indium gallium oxide (amorphous, 2 In per 1 Ga), In atom (bonded to 6 O at 2.06 to 2.37 Å) (the higher in coupling of 2 such), quenched, defect-free, sample ID 4 by HSE06 on r2SCAN geometries (remark: such values missed their lab check, which had only other elements; a learned potential made the glass) => quadrupole coupling C_Q of ¹¹⁵In 322 MHz
amorphous 3:2:1 indium-gallium-zinc oxide, In atom (bonded to 5 O; 3.85 Å from the defect) at interstitial H (charge -1; as H on metal; nearest metals Ga at 1.6 Å, Ga at 2.9 Å, In at 3.0 Å, Zn at 3.5 Å and Ga at 3.5 Å) by LAK on r2SCAN geometries (remark: such values missed their lab check, which had only other elements; a learned potential made the glass; usually not the lowest form at this charge) => quadrupole coupling C_Q of ¹¹⁵In -256 MHz
amorphous In-Zn oxide (In:Zn = 5:1), In atom (bonded to 6 O; 3.25 Å from the defect) at an O vacancy holding two H (charge 0; as two H on metals; the missing O was bonded to 3 In; nearest metals In at 2.0 Å, In at 2.1 Å, In at 2.2 Å, In at 3.3 Å and Zn at 3.3 Å) by HSE06 on r2SCAN geometries (remark: such values missed their lab check, which had only other elements; a learned potential made the glass) => quadrupole coupling C_Q of ¹¹⁵In -296 MHz
indium zinc oxide (amorphous, 2 In per 1 Zn), In atom (bonded to 5 O; 2.99 Å from the defect) at interstitial H (charge +1; as a hydroxyl; nearest metals Zn at 2.3 Å, In at 2.6 Å, In at 2.7 Å, In at 2.8 Å and In at 3.0 Å) by HSE06 on r2SCAN geometries (remark: such values missed their lab check, which had only other elements; a learned potential made the glass) => quadrupole coupling C_Q of ¹¹⁵In -165 MHz
amorphous 1:4:1 indium-gallium-zinc oxide, In atom (with a share of the trapped electrons; neighbours O at 2.15, 2.18, 2.22 and 2.24 Å; nearest metal Zn at 2.84 Å; 1.71 Å from the defect) at an O vacancy (charge 0; the missing O was bonded to 1 In, 1 Ga and 2 Zn; nearest metals Zn at 1.7 Å, In at 1.7 Å, Zn at 1.8 Å, Ga at 2.4 Å and Ga at 3.6 Å) by r²SCAN (remark: such values missed their lab check, which had only other elements; a learned potential made the glass) => quadrupole coupling C_Q of ¹¹⁵In 159 MHz, field-gradient asymmetry η 0.47
amorphous 2:1:1 indium-gallium-zinc oxide, In atom (bonded to 7 O; 3.19 Å from the defect) at interstitial H (charge -1; as H on metal; nearest metals In at 1.8 Å, In at 2.1 Å, In at 2.8 Å, Ga at 3.1 Å and In at 3.2 Å) by HSE06 on r2SCAN geometries (remark: such values missed their lab check, which had only other elements; a learned potential made the glass; usually not the lowest form at this charge) => quadrupole coupling C_Q of ¹¹⁵In -271 MHz
amorphous 3:1:1 indium-gallium-zinc oxide, In atom (bonded to 6 O; 3.73 Å from the defect) at an O vacancy holding one H (charge +1; as H on metal; the missing O was bonded to 4 In; nearest metals In at 2.1 Å, In at 2.2 Å, In at 2.6 Å, In at 2.6 Å and In at 3.7 Å) by HSE06 on r2SCAN geometries (remark: such values missed their lab check, which had only other elements; a learned potential made the glass) => quadrupole coupling C_Q of ¹¹⁵In 167 MHz
amorphous In-Ga-Zn oxide (In:Ga:Zn = 2:1:3), In atom (bonded to 6 O at 2.05 to 2.48 Å), defect-free, quenched sample 7 by HSE06 on r2SCAN geometries (remark: such values missed their lab check, which had only other elements; a learned potential made the glass) => quadrupole coupling C_Q of ¹¹⁵In -371 MHz
amorphous 5:1:3 indium-gallium-zinc oxide, In atom (with a share of the trapped electrons; neighbours O at 2.08, 2.12, 2.17 and 2.59 Å; nearest metal In at 3.03 Å; 1.7 Å from the defect) at an O vacancy (charge 0; the missing O was bonded to 2 In, 1 Ga and 1 Zn; nearest metals In at 1.7 Å, In at 1.9 Å, Zn at 2.6 Å, Ga at 3.2 Å and Ga at 3.3 Å) by LAK on r2SCAN geometries (remark: such values missed their lab check, which had only other elements; a learned potential made the glass) => quadrupole coupling C_Q of ¹¹⁵In 159 MHz, field-gradient asymmetry η 0.27
indium gallium oxide (amorphous, 3 In per 1 Ga), In atom (bonded to 5 O at 2.08 to 2.28 Å), quenched, defect-free, sample ID 8 by r²SCAN (remark: such values missed their lab check, which had only other elements; a learned potential made the glass) => quadrupole coupling C_Q of ¹¹⁵In -259 MHz, field-gradient asymmetry η 0.86
indium zinc oxide (amorphous, 1 In per 2 Zn), In atom (neighbours O at 2.03, 2.06, 2.10, 2.17 and 2.36 Å; nearest metal Zn at 3.00 Å; 1.95 Å from the defect) at an O vacancy (charge +2; the missing O was bonded to 2 In and 2 Zn; nearest metals Zn at 1.9 Å, In at 1.9 Å, Zn at 2.0 Å, In at 2.5 Å and Zn at 3.0 Å) by LAK on r2SCAN geometries (remark: such values missed their lab check, which had only other elements; a learned potential made the glass) => quadrupole coupling C_Q of ¹¹⁵In 253 MHz, field-gradient asymmetry η 0.82
low-density a-InGaZnO4 model with ρ = 5.24 g·cm⁻³, In atom (bonded to 5 O; 2.56 Å from the defect) at an O vacancy with one H 3.9 Å away (charge -1; as H on metal; the missing O was bonded to 2 In and 1 Ga; the metals nearest to the vacant site are In at 1.6 Å, In at 2.0 Å, In at 2.9 Å, In at 3.5 Å and Ga at 3.5 Å) by LAK on r2SCAN geometries (remark: such values missed their lab check, which had only other elements; a learned potential made the glass; metals trap two of the electrons, and in HSE06 such forms are almost never as stable as charge +1) => quadrupole coupling C_Q of ¹¹⁵In 335 MHz
indium zinc oxide (amorphous, 1 In per 3 Zn), In atom (bonded to 4 O and 1 H; to 5 O without the defect; 1.83 Å from the defect) at an O vacancy holding one H (charge +1; as H on metal; the missing O was bonded to 1 In and 3 Zn; nearest metals In at 1.8 Å, Zn at 2.1 Å, Zn at 2.2 Å, Zn at 2.2 Å and In at 3.3 Å) by r²SCAN (remark: such values missed their lab check, which had only other elements; a learned potential made the glass) => quadrupole coupling C_Q of ¹¹⁵In 174 MHz, field-gradient asymmetry η 0.55
indium gallium oxide (amorphous, 1 In per 1 Ga), In atom (bonded to 5 O; 3.58 Å from the defect) at an O vacancy holding two H (charge +2; as one H on metal and a hydroxyl; the missing O was bonded to 3 Ga; nearest metals Ga at 1.9 Å, Ga at 2.0 Å, Ga at 2.4 Å, In at 3.3 Å and Ga at 3.3 Å) by LAK on r2SCAN geometries (remark: such values missed their lab check, which had only other elements; a learned potential made the glass; the sign means little, as η is near 1) => quadrupole coupling C_Q of ¹¹⁵In -361 MHz
amorphous In-Ga-Zn oxide (In:Ga:Zn = 1:3:6), In atom (bonded to 5 O; to 6 O without the defect; 2.43 Å from the defect) at an O vacancy (charge +2; the missing O was bonded to 3 In and 1 Zn; nearest metals Zn at 2.4 Å, In at 2.4 Å, In at 2.5 Å, In at 2.7 Å and In at 2.9 Å) by LAK on r2SCAN geometries (remark: such values missed their lab check, which had only other elements; a learned potential made the glass; includes a lasting rearrangement of the glass) => quadrupole coupling C_Q of ¹¹⁵In 230 MHz
amorphous 1:1:4 indium-gallium-zinc oxide, In atom (bonded to 6 O; to 5 O without the defect; 3.09 Å from the defect) at an O vacancy (charge +2; the missing O was bonded to 1 Ga and 3 Zn; nearest metals Ga at 1.8 Å, Zn at 2.0 Å, Zn at 2.3 Å, Zn at 2.5 Å and Ga at 2.9 Å) by LAK on r2SCAN geometries (remark: such values missed their lab check, which had only other elements; a learned potential made the glass) => quadrupole coupling C_Q of ¹¹⁵In 281 MHz